Calculations on Ba2MgS3 (Pnma) (put: donor, on: cation, density: saturated, kelvin: 300, level: hse06-edges) with py-sc-fermi, on r2SCAN's energies with HSE06's band edges yield a log₁₀(ne/cm⁻³) at 300 K of 18.5, a log₁₀ ND (dissolved donors, cm⁻³) of 20.1 and a Fermi level position below the conduction band minimum at 300 K of 0.03 eV.
With py-sc-fermi, on r2SCAN's energies with HSE06's band edges, we obtain for BaLu2O4 (barium lutetium oxide) (Pnma) (put: donor, on: anion, density: saturated, kelvin: 300, level: hse06-edges) a log₁₀(ne/cm⁻³) at 300 K of 16.8, a log₁₀ ND (dissolved donors, cm⁻³) of 18.1 and a Fermi level position below the conduction band minimum at 300 K of 0.14 eV.
Calculations on Ca2WO5 (calcium tungsten oxide) (P21/c) with py-sc-fermi, on r2SCAN's energies with HSE06's band edges yield a log₁₀(ne/cm⁻³) at 300 K of 5.7 and a Fermi level position below the conduction band minimum at 300 K of 0.87 eV.
Calculations on Bi3VO7 (P-1) with py-sc-fermi, on r2SCAN's energies with HSE06's band edges yield a log₁₀(ne/cm⁻³) at 300 K of 2.5 and a Fermi level position below the conduction band minimum at 300 K of 1.08 eV.